First-principles data

Within HSE06 on r2SCAN geometries, an In atom (bonded to 5 O; 3.10 Å from the defect) at an O vacancy holding one H (charge -1; as H on metal; the missing O was bonded to 1 In, 1 Ga and 1 Zn; nearest metals In at 1.8 Å, Zn at 2.1 Å, Ga at 2.3 Å, In at 3.2 Å and In at 3.3 Å) in amorphous In-Ga-Zn-O (In:Ga:Zn = 2:3:1) (remark: such values missed their lab check, which had only other elements; a learned potential made the glass; it may ionize in a larger cell; metals trap two of the electrons, and in HSE06 such forms are almost never as stable as charge +1; includes a lasting rearrangement of the glass; the sign means little, as η is near 1) is found to have an indium-115 quadrupolar coupling C_Q of -169 MHz.

An In atom (bonded to 6 O; 3.84 Å from the defect) at an O vacancy holding one H (charge +1; as H on metal; the missing O was bonded to 1 In and 2 Zn; nearest metals Zn at 1.9 Å, In at 1.9 Å, Zn at 1.9 Å, Ga at 3.5 Å and Ga at 3.7 Å) in amorphous In-Ga-Zn oxide (In:Ga:Zn = 1:2:1) was studied in HSE06 on r2SCAN geometries (remark: such values missed their lab check, which had only other elements; a learned potential made the glass; includes a lasting rearrangement of the glass), where its indium-115 quadrupolar coupling C_Q equals -91 MHz.

Within r2SCAN, an In atom (bonded to 5 O; to 6 O without the defect; 2.35 Å from the defect) at an O vacancy holding one H (charge +1; as H on metal; the missing O was bonded to 3 In; nearest metals In at 2.0 Å, In at 2.3 Å, In at 2.3 Å, Zn at 3.0 Å and In at 3.4 Å) in amorphous In-Zn oxide (In:Zn = 5:1) (remark: such values missed their lab check, which had only other elements; a learned potential made the glass) is found to have an indium-115 quadrupolar coupling C_Q of -304 MHz and an EFG asymmetry parameter η of 0.58.

Within r2SCAN, an In atom (bonded to 5 O; to 4 O without the defect; 1.85 Å from the defect) at an O vacancy (charge +2; the missing O was bonded to 1 In and 2 Ga; nearest metals In at 1.8 Å, Ga at 2.2 Å, Ga at 2.5 Å, In at 3.2 Å and Ga at 3.5 Å) in amorphous In-Ga-Zn oxide (In:Ga:Zn = 1:4:1) (remark: such values missed their lab check, which had only other elements; a learned potential made the glass; includes a lasting rearrangement of the glass; the sign means little, as η is near 1) is found to have an indium-115 quadrupolar coupling C_Q of 102 MHz and an EFG asymmetry parameter η of 0.97.

Within r2SCAN, an In atom (bonded to 5 O; 2.11 Å from the defect) at an O vacancy holding one H (charge -1; as H on metal; the missing O was bonded to 1 In and 2 Zn; nearest metals Zn at 1.7 Å, Zn at 1.9 Å, In at 2.1 Å, Zn at 3.3 Å and Zn at 3.5 Å) in amorphous In-Zn oxide (In:Zn = 1:1) (remark: such values missed their lab check, which had only other elements; a learned potential made the glass; it may ionize in a larger cell; metals trap two of the electrons, and in HSE06 such forms are almost never as stable as charge +1; the sign means little, as η is near 1) is found to have an indium-115 quadrupolar coupling C_Q of 249 MHz and an EFG asymmetry parameter η of 0.90.

Within HSE06 on r2SCAN geometries, an In atom (bonded to 6 O; 3.60 Å from the defect) at an O vacancy holding one H (charge +1; as H on metal; the missing O was bonded to 4 Zn; nearest metals Zn at 1.9 Å, Zn at 1.9 Å, Zn at 2.1 Å, Zn at 2.6 Å and Zn at 3.2 Å) in amorphous In-Zn oxide (In:Zn = 1:5) (remark: such values missed their lab check, which had only other elements; a learned potential made the glass; the sign means little, as η is near 1) is found to have an indium-115 quadrupolar coupling C_Q of 211 MHz.

Within HSE06 on r2SCAN geometries, an In atom (bonded to 6 O; to 5 O without the defect; 2.58 Å from the defect) at interstitial H (charge +1; as a hydroxyl; nearest metals In at 2.6 Å, In at 2.6 Å, In at 2.8 Å, Ga at 2.8 Å and Ga at 3.0 Å) in amorphous InGaO_x (In/Ga = 2/1) (remark: such values missed their lab check, which had only other elements; a learned potential made the glass) is found to have an indium-115 quadrupolar coupling C_Q of -308 MHz.

Within HSE06 on r2SCAN geometries, an In atom (bonded to 6 O; 3.79 Å from the defect) at an O vacancy (charge 0; the missing O was bonded to 2 In and 2 Ga; nearest metals Ga at 1.7 Å, In at 2.3 Å, Ga at 2.4 Å, In at 2.5 Å and Ga at 3.5 Å) in amorphous InGaO_x (In/Ga = 3/1) (remark: such values missed their lab check, which had only other elements; a learned potential made the glass; the structure isn't a minimum in HSE06; it may ionize in a larger cell) is found to have an indium-115 quadrupolar coupling C_Q of 69 MHz.

Within LAK on r2SCAN geometries, an In atom (bonded to 3 O and 2 H; to 5 O without the defect; 1.82 Å from the defect) at an O vacancy with two H 4.3 Å away (charge 0; as two H on metals; the missing O was bonded to 4 In; the metals nearest to the vacant site are In at 2.2 Å, In at 2.7 Å, In at 2.7 Å, In at 2.9 Å and Zn at 3.0 Å) in amorphous InZnO_x (In/Zn = 1/2) (remark: such values missed their lab check, which had only other elements; a learned potential made the glass; includes a lasting rearrangement of the glass) is found to have an indium-115 quadrupolar coupling C_Q of -207 MHz.

Within LAK on r2SCAN geometries, an In atom (bonded to 6 O; 2.86 Å from the defect) at interstitial H (charge -1; as a hydroxyl; nearest metals In at 2.5 Å, In at 2.6 Å, In at 2.7 Å, In at 2.9 Å and In at 3.0 Å) in In2O3 (amorphous) (remark: such values missed their lab check, which had only other elements; a learned potential made the glass; it may ionize in a larger cell; metals trap two of the electrons, and in HSE06 such forms are almost never as stable as charge +1) is found to have an indium-115 quadrupolar coupling C_Q of -345 MHz.

Within r2SCAN, an In atom (bonded to 5 O; 2.18 Å from the defect) at an O vacancy (charge +2; the missing O was bonded to 2 In and 2 Zn; nearest metals In at 2.2 Å, Zn at 2.5 Å, Zn at 2.5 Å, Zn at 2.9 Å and Zn at 3.2 Å) in amorphous In-Ga-Zn-O (In:Ga:Zn = 5:1:6) (remark: such values missed their lab check, which had only other elements; a learned potential made the glass; includes a lasting rearrangement of the glass) is found to have an indium-115 quadrupolar coupling C_Q of 229 MHz and an EFG asymmetry parameter η of 0.49.

Within HSE06 on r2SCAN geometries, an In atom (bonded to 4 O; 3.82 Å from the defect) at an O vacancy with one H 2.7 Å away (charge -1; as H on metal; the missing O was bonded to 3 In and 1 Zn; the metals nearest to the vacant site are In at 1.5 Å, In at 2.1 Å, Zn at 2.2 Å, In at 2.4 Å and In at 3.7 Å) in amorphous InZnO_x (In/Zn = 2/1) (remark: such values missed their lab check, which had only other elements; a learned potential made the glass; it may ionize in a larger cell; metals trap two of the electrons, and in HSE06 such forms are almost never as stable as charge +1; the sign means little, as η is near 1) is found to have an indium-115 quadrupolar coupling C_Q of -262 MHz.